Computed values

[LAK on r2SCAN geometries] low-density amorphous InGaZnO₄ (5.24 g/cm³), O atom (neighbours Ga at 1.84 Å (which has 4 O), Ga at 1.96 Å (5 O), In at 2.11 Å (5 O); 2.43 Å from the defect) at an O vacancy (charge +2; the missing O was bonded to 1 In, 1 Ga and 1 Zn; nearest metals In at 2.5 Å, Zn at 2.7 Å, Ga at 2.8 Å, Zn at 3.0 Å and In at 3.1 Å) (remark: such values missed their lab check; a learned potential made the glass): ¹⁷O quadrupolar coupling constant C_Q = 2.65 MHz, EFG asymmetry parameter η = 0.15